DFT results

| Formula | Case | Method | Remark | Result |
|---|---|---|---|---|
| freestanding rutile-type SnO₂ (P42/mnm) nanosheet with (100) faces and a thickness of 6 cation layers | 2×1 cell, with 2 HF taken up on each face per 30 Å² cell | r2SCAN on r2SCAN+rVV10 geometries | not checked against measurements; sensitive to the arrangement of H | magnitude of the vacuum-level step across the film 0.00 eV |
| free-standing ZrO₂ slab (parent phase: tetragonal P42/nmc, orientation: (110), cation layers: 2) | indexed on a 3.6 × 3.6 × 5.2 Å cell, with 2 H2O taken up on each face per 26 Å² cell | r2SCAN on r2SCAN+rVV10 geometries | not checked against measurements; sensitive to the arrangement of H | magnitude of the vacuum-level step across the film 0.01 eV |
| a free-standing (110) film of 6 cation layers cut from tetragonal (P42/nmc) HfO2 | indexed on a 3.6 × 3.6 × 5.2 Å cell, with 2 × (O replaced by NH) on each face per 26 Å² cell | HSE06 on r2SCAN+rVV10 geometries | not checked against measurements; it may have no barrier to the lower form; sensitive to the arrangement of H; only metastable | magnitude of the vacuum-level step across the film 0.00 eV |
| unsupported (100) nanosheet comprising 6 cationic layers of m-Hf₀.₅Zr₀.₅O₂ (P21/c) | Hf and Zr in alternate planes, with 4 H2O taken up on each face per 27 Å² cell | HSE06 on r2SCAN+rVV10 geometries | not checked against measurements; some molecules are loosely bound and turn easily; sensitive to the arrangement of H | magnitude of the vacuum-level step across the film 0.08 eV; change in ionization potential relative to the bare film (from the bulk VBM, averaged over both surfaces) -0.04 eV |
| a free-standing (100) film of 6 cation layers cut from β (C2/m) Ga2O3 | indexed on a 12.2 × 3.0 × 5.8 Å cell, 2×1 cell, with 2 × (O replaced by NH) on each face per 35 Å² cell | PBEsol on r2SCAN+rVV10 geometries | not checked against measurements; sensitive to the arrangement of H | magnitude of the vacuum-level step across the film 0.00 eV |
| unsupported (112̄0) slab of corundum-type α-Al₂O₃ (space group R3̄c) containing 6 cation layers | indexed on a 4.8 × 4.8 × 13.0 Å cell, with 1 NH3 taken up on each face per 36 Å² cell | r2SCAN on r2SCAN+rVV10 geometries | not checked against measurements; sensitive to the arrangement of H | magnitude of the vacuum-level step across the film 0.00 eV |
| freestanding (101̄0)-oriented film of wurtzite GaN (P63mc, 6 cation layers thick) | 2×1 cell, with 2 H2O taken up on each face per 33 Å² cell | r2SCAN+rVV10 | not checked against measurements; sensitive to the arrangement of H | magnitude of the vacuum-level step across the film 0.00 eV; change in ionization potential relative to the bare film (from the bulk VBM, averaged over both surfaces) 0.38 eV |
| a free-standing (10-10) film of 6 cation layers cut from wurtzite (P63mc) AlN | 2×1 cell, with 4 H2O taken up on each face per 31 Å² cell | PBEsol on r2SCAN+rVV10 geometries | not checked against measurements; sensitive to the arrangement of H | magnitude of the vacuum-level step across the film 0.00 eV |
| unsupported 6-cation-layer slab model of the brookite TiO₂ (001) surface | indexed on a 9.2 × 5.4 × 5.1 Å cell, with 2 HF taken up on each face per 50 Å² cell | PBEsol on r2SCAN+rVV10 geometries | not checked against measurements; sensitive to the arrangement of H | magnitude of the vacuum-level step across the film 0.00 eV |
| 8-cation-layer CeO₂(110) slab (fluorite, Fm-3m) in vacuum | with 2 H2O taken up on each face per 42 Å² cell | r2SCAN on r2SCAN+rVV10 geometries | not checked against measurements; sensitive to the arrangement of H | magnitude of the vacuum-level step across the film 0.01 eV |